Computed values

Formula; Space group; Method; Density [g/cm³]; Energy above competing phases [meV/atom]; Cohesive energy [eV/atom]; States at Fermi level [per eV per atom]
Y2SnTe5Se2; Cmcm; r²SCAN+rVV10; 6.38; 40; 4.04; 0.20